Simulation summary

A Ni atom occupying a Ga lattice site in α-gallium oxide (charge -1, 2 unpaired electrons, no free-carrier scattering, 1e20 defects/cm³) was studied in PBEsol (partly with r2SCAN force constants) + T-matrix and Boltzmann transport (remark: the same calculation in r2SCAN missed its lab check on dopants that give free carriers; the defect's scattering is probably a little low; leaves out scattering by the defect's spin or reorientation), where its mean phonon-defect scattering rate τ⁻¹ at 1.5 THz from the force-constant perturbation V_K alone equals 0.11 ns⁻¹, its mean phonon-defect scattering rate τ⁻¹ at 2 THz from the force-constant perturbation V_K alone equals 0.44 ns⁻¹, its mean phonon-defect scattering rate τ⁻¹ at 3 THz from the force-constant perturbation V_K alone equals 3.6 ns⁻¹, its mean phonon-defect scattering rate τ⁻¹ at 4 THz from the force-constant perturbation V_K alone equals 16 ns⁻¹, its mean phonon-defect scattering rate τ⁻¹ at 6 THz from the force-constant perturbation V_K alone equals 12 ns⁻¹ and its mean phonon-defect scattering rate τ⁻¹ at 8 THz from the force-constant perturbation V_K alone equals 31 ns⁻¹. Within PBEsol (partly with r2SCAN force constants) + T-matrix and Boltzmann transport, interstitial Fe in rutile SnO2 (space group P42/mnm) (charge +2, 4 unpaired electrons, no free-carrier scattering, 1e20 defects/cm³) (remark: the same calculation in r2SCAN missed its lab check on dopants that give free carriers; the defect's scattering is probably a little low; leaves out scattering by the defect's spin or reorientation) is found to have a mean phonon-defect scattering rate τ⁻¹ at 1.5 THz from the force-constant perturbation V_K alone of 3.6 ns⁻¹, a mean phonon-defect scattering rate τ⁻¹ at 2 THz from the force-constant perturbation V_K alone of 16 ns⁻¹, a mean phonon-defect scattering rate τ⁻¹ at 3 THz from the force-constant perturbation V_K alone of 110 ns⁻¹, a mean phonon-defect scattering rate τ⁻¹ at 4 THz from the force-constant perturbation V_K alone of 97 ns⁻¹, a mean phonon-defect scattering rate τ⁻¹ at 6 THz from the force-constant perturbation V_K alone of 100 ns⁻¹ and a mean phonon-defect scattering rate τ⁻¹ at 8 THz from the force-constant perturbation V_K alone of 170 ns⁻¹. Within PBEsol (partly with r2SCAN force constants) + T-matrix and Boltzmann transport, Ga on C's site in 3C-SiC (space group F-43m) (charge +1, 2 unpaired electrons, no free-carrier scattering, 1e20 defects/cm³) (remark: the same calculation in r2SCAN missed its lab check on dopants that give free carriers; the defect's scattering is probably a little low; leaves out scattering by the defect's spin or reorientation; rough, as its electronic state depends on the k-points; sensitive to a small gap between the defect's levels) is found to have a mean phonon-defect scattering rate τ⁻¹ at 2 THz from the force-constant perturbation V_K alone of 1.0 ns⁻¹, a mean phonon-defect scattering rate τ⁻¹ at 3 THz from the force-constant perturbation V_K alone of 7.4 ns⁻¹, a mean phonon-defect scattering rate τ⁻¹ at 4 THz from the force-constant perturbation V_K alone of 43 ns⁻¹, a mean phonon-defect scattering rate τ⁻¹ at 6 THz from the force-constant perturbation V_K alone of 300 ns⁻¹, a mean phonon-defect scattering rate τ⁻¹ at 8 THz from the force-constant perturbation V_K alone of 210 ns⁻¹ and a mean phonon-defect scattering rate τ⁻¹ at 12 THz from the force-constant perturbation V_K alone of 130 ns⁻¹. A W atom occupying a Si lattice site in zinc blende GeSi (ordered model, charge -1, 1 unpaired electron, no free-carrier scattering, 1e20 defects/cm³) was studied in r2SCAN + T-matrix and Boltzmann transport (remark: this method missed its lab check on dopants that give free carriers; leaves out scattering by the defect's spin or reorientation; the real, disordered material conducts heat much less well; the force constants are rough; sensitive to a small gap between the defect's levels), where its mean phonon-defect scattering rate τ⁻¹ at 0.5 THz from the force-constant perturbation V_K alone equals 0.050 ns⁻¹, its mean phonon-defect scattering rate τ⁻¹ at 1 THz from the force-constant perturbation V_K alone equals 0.71 ns⁻¹, its mean phonon-defect scattering rate τ⁻¹ at 1.5 THz from the force-constant perturbation V_K alone equals 3.2 ns⁻¹, its mean phonon-defect scattering rate τ⁻¹ at 2 THz from the force-constant perturbation V_K alone equals 11 ns⁻¹, its mean phonon-defect scattering rate τ⁻¹ at 3 THz from the force-constant perturbation V_K alone equals 100 ns⁻¹ and its mean phonon-defect scattering rate τ⁻¹ at 4 THz from the force-constant perturbation V_K alone equals 69 ns⁻¹. An As atom occupying a Si lattice site in β-silicon nitride (charge -3, As relaxed off the site, like an interstitial beside a vacancy, no free-carrier scattering, 1e20 defects/cm³) was studied in PBEsol (partly with r2SCAN force constants) + T-matrix and Boltzmann transport (remark: the same calculation in r2SCAN missed its lab check on dopants that give free carriers; the defect's scattering is probably a little low; this method makes the pure crystal's conductivity far too high), where its mean phonon-defect scattering rate τ⁻¹ at 2 THz from the force-constant perturbation V_K alone equals 2.2 ns⁻¹, its mean phonon-defect scattering rate τ⁻¹ at 3 THz from the force-constant perturbation V_K alone equals 32 ns⁻¹, its mean phonon-defect scattering rate τ⁻¹ at 4 THz from the force-constant perturbation V_K alone equals 160 ns⁻¹, its mean phonon-defect scattering rate τ⁻¹ at 6 THz from the force-constant perturbation V_K alone equals 220 ns⁻¹, its mean phonon-defect scattering rate τ⁻¹ at 8 THz from the force-constant perturbation V_K alone equals 240 ns⁻¹ and its mean phonon-defect scattering rate τ⁻¹ at 12 THz from the force-constant perturbation V_K alone equals 200 ns⁻¹. A Ge atom occupying a Zn lattice site in ZnInGaO₄ (indium gallium zinc oxide) (space group R3m) (ordered model, charge +2, no free-carrier scattering, 1e20 defects/cm³) was studied in PBEsol (partly with r2SCAN force constants) + T-matrix and Boltzmann transport (remark: the same calculation in r2SCAN missed its lab check on dopants that give free carriers; the defect's scattering is probably a little low; the real, disordered material conducts heat much less well), where its mean phonon-defect scattering rate τ⁻¹ at 1 THz from the force-constant perturbation V_K alone equals 0.46 ns⁻¹ and its mean phonon-defect scattering rate τ⁻¹ at 1.5 THz from the force-constant perturbation V_K alone equals 3.8 ns⁻¹. A H interstitial defect in zinc blende aluminum phosphide (space group F4̄3m) (charge -1, no free-carrier scattering, 1e20 defects/cm³) was studied in PBEsol (partly with r2SCAN force constants) + T-matrix and Boltzmann transport (remark: the same calculation in r2SCAN missed its lab check on dopants that give free carriers; the defect's scattering is probably a little low; rough, as an atom is too loosely held to be harmonic), where its mean phonon-defect scattering rate τ⁻¹ at 1 THz from the force-constant perturbation V_K alone equals 120 ns⁻¹, its mean phonon-defect scattering rate τ⁻¹ at 1.5 THz from the force-constant perturbation V_K alone equals 29 ns⁻¹, its mean phonon-defect scattering rate τ⁻¹ at 2 THz from the force-constant perturbation V_K alone equals 17 ns⁻¹, its mean phonon-defect scattering rate τ⁻¹ at 3 THz from the force-constant perturbation V_K alone equals 43 ns⁻¹, its mean phonon-defect scattering rate τ⁻¹ at 4 THz from the force-constant perturbation V_K alone equals 77 ns⁻¹ and its mean phonon-defect scattering rate τ⁻¹ at 6 THz from the force-constant perturbation V_K alone equals 32 ns⁻¹. Co on Ge's site in diamond-cubic Ge (space group Fd-3m) (neutral, 1 unpaired electron, 1e20 defects/cm³) was studied in PBEsol (partly with r2SCAN force constants) + T-matrix and Boltzmann transport (remark: the same calculation in r2SCAN missed its lab check; leaves out scattering by the defect's spin or reorientation; from a small supercell, whose images affect the defect strongly; the host's gap nearly or wholly closes in this functional; sensitive to a small gap between the defect's levels), where its mean phonon-defect scattering rate τ⁻¹ at 0.5 THz from the force-constant perturbation V_K alone equals 0.18 ns⁻¹, its mean phonon-defect scattering rate τ⁻¹ at 1 THz from the force-constant perturbation V_K alone equals 3.9 ns⁻¹, its mean phonon-defect scattering rate τ⁻¹ at 1.5 THz from the force-constant perturbation V_K alone equals 60 ns⁻¹, its mean phonon-defect scattering rate τ⁻¹ at 2 THz from the force-constant perturbation V_K alone equals 68 ns⁻¹, its mean phonon-defect scattering rate τ⁻¹ at 3 THz from the force-constant perturbation V_K alone equals 71 ns⁻¹ and its mean phonon-defect scattering rate τ⁻¹ at 4 THz from the force-constant perturbation V_K alone equals 8.3 ns⁻¹. A Cr atom occupying a B lattice site in zinc blende boron phosphide (space group F4̄3m) (charge -1, no free-carrier scattering, 1e20 defects/cm³) was studied in PBEsol (partly with r2SCAN force constants) + T-matrix and Boltzmann transport (remark: the same calculation in r2SCAN missed its lab check on dopants that give free carriers; from a small supercell, whose images affect the defect strongly), where its mean phonon-defect scattering rate τ⁻¹ at 1.5 THz from the force-constant perturbation V_K alone equals 0.092 ns⁻¹, its mean phonon-defect scattering rate τ⁻¹ at 2 THz from the force-constant perturbation V_K alone equals 0.30 ns⁻¹, its mean phonon-defect scattering rate τ⁻¹ at 3 THz from the force-constant perturbation V_K alone equals 1.6 ns⁻¹, its mean phonon-defect scattering rate τ⁻¹ at 4 THz from the force-constant perturbation V_K alone equals 5.9 ns⁻¹, its mean phonon-defect scattering rate τ⁻¹ at 6 THz from the force-constant perturbation V_K alone equals 130 ns⁻¹ and its mean phonon-defect scattering rate τ⁻¹ at 8 THz from the force-constant perturbation V_K alone equals 160 ns⁻¹. Interstitial Si in α-Al2O3 (space group R-3c) (charge +2, no free-carrier scattering, 1e20 defects/cm³) was studied in r2SCAN + T-matrix and Boltzmann transport (remark: this method missed its lab check on dopants that give free carriers; the defect's scattering is probably a little low), where its mean phonon-defect scattering rate τ⁻¹ at 2 THz from the force-constant perturbation V_K alone equals 2.7 ns⁻¹, its mean phonon-defect scattering rate τ⁻¹ at 3 THz from the force-constant perturbation V_K alone equals 16 ns⁻¹, its mean phonon-defect scattering rate τ⁻¹ at 4 THz from the force-constant perturbation V_K alone equals 71 ns⁻¹, its mean phonon-defect scattering rate τ⁻¹ at 6 THz from the force-constant perturbation V_K alone equals 370 ns⁻¹, its mean phonon-defect scattering rate τ⁻¹ at 8 THz from the force-constant perturbation V_K alone equals 300 ns⁻¹ and its mean phonon-defect scattering rate τ⁻¹ at 12 THz from the force-constant perturbation V_K alone equals 280 ns⁻¹. A Bi atom occupying an In lattice site in bixbyite indium oxide (space group Ia3̄) (C2-symmetric In site, charge +2, no free-carrier scattering, 1e20 defects/cm³) was studied in HSE06 (partly with r2SCAN force constants) + T-matrix and Boltzmann transport (remark: the same calculation in r2SCAN missed its lab check on dopants that give free carriers; the defect's scattering is probably a little low), where its mean phonon-defect scattering rate τ⁻¹ at 0.5 THz from the force-constant perturbation V_K alone equals 0.0094 ns⁻¹, its mean phonon-defect scattering rate τ⁻¹ at 1 THz from the force-constant perturbation V_K alone equals 0.15 ns⁻¹, its mean phonon-defect scattering rate τ⁻¹ at 1.5 THz from the force-constant perturbation V_K alone equals 0.79 ns⁻¹, its mean phonon-defect scattering rate τ⁻¹ at 2 THz from the force-constant perturbation V_K alone equals 2.7 ns⁻¹, its mean phonon-defect scattering rate τ⁻¹ at 3 THz from the force-constant perturbation V_K alone equals 23 ns⁻¹ and its mean phonon-defect scattering rate τ⁻¹ at 4 THz from the force-constant perturbation V_K alone equals 35 ns⁻¹. An As interstitial defect in GaP (gallium phosphide) (charge -1, no free-carrier scattering, 1e20 defects/cm³) was studied in PBEsol (partly with r2SCAN force constants) + T-matrix and Boltzmann transport (remark: the same calculation in r2SCAN missed its lab check on dopants that give free carriers; the defect's scattering is probably a little low; from a small supercell, whose images affect the defect strongly), where its mean phonon-defect scattering rate τ⁻¹ at 0.5 THz from the force-constant perturbation V_K alone equals 0.23 ns⁻¹, its mean phonon-defect scattering rate τ⁻¹ at 1 THz from the force-constant perturbation V_K alone equals 7.5 ns⁻¹, its mean phonon-defect scattering rate τ⁻¹ at 1.5 THz from the force-constant perturbation V_K alone equals 150 ns⁻¹, its mean phonon-defect scattering rate τ⁻¹ at 2 THz from the force-constant perturbation V_K alone equals 120 ns⁻¹ and its mean phonon-defect scattering rate τ⁻¹ at 3 THz from the force-constant perturbation V_K alone equals 87 ns⁻¹. Within r2SCAN + T-matrix and Boltzmann transport, interstitial Fe in AlSb (space group F-43m) (neutral, 2 unpaired electrons, 1e20 defects/cm³) (remark: this method missed its lab check; leaves out scattering by the defect's spin or reorientation) is found to have a mean phonon-defect scattering rate τ⁻¹ at 0.5 THz from the force-constant perturbation V_K alone of 0.018 ns⁻¹, a mean phonon-defect scattering rate τ⁻¹ at 1 THz from the force-constant perturbation V_K alone of 0.40 ns⁻¹, a mean phonon-defect scattering rate τ⁻¹ at 1.5 THz from the force-constant perturbation V_K alone of 7.2 ns⁻¹, a mean phonon-defect scattering rate τ⁻¹ at 2 THz from the force-constant perturbation V_K alone of 28 ns⁻¹ and a mean phonon-defect scattering rate τ⁻¹ at 3 THz from the force-constant perturbation V_K alone of 25 ns⁻¹. A Cu atom occupying a Mg lattice site in MgO (magnesium oxide) (neutral, 1 unpaired electron, 1e20 defects/cm³) was studied in HSE06 (partly with r2SCAN force constants) + T-matrix and Boltzmann transport (remark: the same calculation in r2SCAN missed its lab check; leaves out scattering by the defect's spin or reorientation; from a small supercell, whose images affect the defect strongly), where its mean phonon-defect scattering rate τ⁻¹ at 2 THz from the force-constant perturbation V_K alone equals 41 ns⁻¹, its mean phonon-defect scattering rate τ⁻¹ at 3 THz from the force-constant perturbation V_K alone equals 290 ns⁻¹, its mean phonon-defect scattering rate τ⁻¹ at 4 THz from the force-constant perturbation V_K alone equals 150 ns⁻¹, its mean phonon-defect scattering rate τ⁻¹ at 6 THz from the force-constant perturbation V_K alone equals 55 ns⁻¹, its mean phonon-defect scattering rate τ⁻¹ at 8 THz from the force-constant perturbation V_K alone equals 31 ns⁻¹ and its mean phonon-defect scattering rate τ⁻¹ at 12 THz from the force-constant perturbation V_K alone equals 49 ns⁻¹. Within r2SCAN + T-matrix and Boltzmann transport, an Au atom occupying an Al lattice site in AlN (aluminum nitride) (neutral, 2 unpaired electrons, 1e20 defects/cm³) (remark: this method missed its lab check; leaves out scattering by the defect's spin or reorientation; rough, as its electronic state depends on the k-points) is found to have a mean phonon-defect scattering rate τ⁻¹ at 2 THz from the force-constant perturbation V_K alone of 2.6 ns⁻¹, a mean phonon-defect scattering rate τ⁻¹ at 3 THz from the force-constant perturbation V_K alone of 41 ns⁻¹, a mean phonon-defect scattering rate τ⁻¹ at 4 THz from the force-constant perturbation V_K alone of 180 ns⁻¹, a mean phonon-defect scattering rate τ⁻¹ at 6 THz from the force-constant perturbation V_K alone of 160 ns⁻¹, a mean phonon-defect scattering rate τ⁻¹ at 8 THz from the force-constant perturbation V_K alone of 120 ns⁻¹ and a mean phonon-defect scattering rate τ⁻¹ at 12 THz from the force-constant perturbation V_K alone of 120 ns⁻¹.